Simulation summary

the RPA on formation and cohesion (on r2SCAN's orbitals) gives B1 Si2 Ti6 in No. 189 a RPA atomization energy per atom of 5.32 eV atom⁻¹.
the RPA on formation and cohesion (on r2SCAN's orbitals) predicts that Ga2 Li1 Pd1 in No. 225 has a RPA atomization energy per atom of 3.16 eV atom⁻¹ and a ΔEf^RPA of -0.543 eV atom⁻¹.
the RPA on formation and cohesion (on r2SCAN's orbitals) predicts that Al2 B2 Cr2 Ir1 in No. 65 has a RPA atomization energy per atom of 5.21 eV atom⁻¹ and a ΔEf^RPA of -0.62 eV atom⁻¹.
the RPA on formation and cohesion (on r2SCAN's orbitals) gives tetragonal rutile tin(IV) oxide a RPA atomization energy per atom of 4.68 eV atom⁻¹. In experiments on it, the cohesive energy is 1381.1 kJ/mol (enthalpy of atomisation at 298.15 K).
the RPA on formation and cohesion (on r2SCAN's orbitals) gives B3 Ir1 in No. 194 a RPA atomization energy per atom of 5.98 eV atom⁻¹ and a ΔEf^RPA of 0.026 eV atom⁻¹.
the RPA on formation and cohesion (on r2SCAN's orbitals) gives Co2FeSi in Fm-3m a RPA atomization energy per atom of 4.57 eV atom⁻¹.
the RPA on formation and cohesion (on r2SCAN's orbitals) predicts that Co4 Ga1 Mn15 in No. 123 has a RPA atomization energy per atom of 2.83 eV atom⁻¹.
the RPA on formation and cohesion (on r2SCAN's orbitals) gives MgZrO3 (magnesium zirconium trioxide) in No. 148 a RPA atomization energy per atom of 6.30 eV atom⁻¹.
the RPA on formation and cohesion (on r2SCAN's orbitals) predicts that Nb1 S2 Sn1 in No. 194 has a RPA atomization energy per atom of 4.90 eV atom⁻¹.
the RPA on formation and cohesion (on r2SCAN's orbitals) predicts that SrGe3 in I4/mmm has a RPA atomization energy per atom of 3.52 eV atom⁻¹ and a ΔEf^RPA of -0.24 eV atom⁻¹.
the RPA on formation and cohesion (on r2SCAN's orbitals) predicts that Be8 Na6 O11 in No. 2 has a RPA atomization energy per atom of 4.86 eV atom⁻¹ and a ΔEf^RPA of -2.51 eV atom⁻¹.
the RPA on formation and cohesion (on r2SCAN's orbitals) gives Sr2Pt7Al12 in P-6 a RPA atomization energy per atom of 4.80 eV atom⁻¹ and a ΔEf^RPA of -0.96 eV atom⁻¹.